With r²SCAN, we obtain for CLa2N3Th2 in R-3m, No. 166 a mass density of 8.92 g/cm³, an E_compound − E_competing phases of 17 meV atom⁻¹, a cohesive energy per atom of 6.56 eV atom⁻¹ and a Fermi-level density of states of 0.21 per eV per atom.